Simulation summary

compound, symmetry, method, result
monoclinic Ca2Pd2In3, "C2/m, monoclinic", r²SCAN, unit-cell parameter a 10.44 Å; b 4.465 Å; lattice parameter c 7.538 Å; density 6.595 g/cc; ⟨dNN⟩ 2.804 Å; lattice angle β of the conventional cell 114.1 deg
monoclinic RhPt8Al2, "C2/m, monoclinic", TM, DOS near EF (about ±0.4 eV) 0.823 states/eV per atom